Computed values

formula & symmetry & case & functional & E$_{vac}$ − E$_F$ [eV] \\
\hline
hexagonal SrPt$_2$Si & No. 180 & (11$\bar{2}$0) surface, 10.3 Å slab & r2SCAN+SOC & 3.70 \\
FeCoSi & Pnma & (010) surface, 5.6 Å film & DFT-LDA & 5.00 \\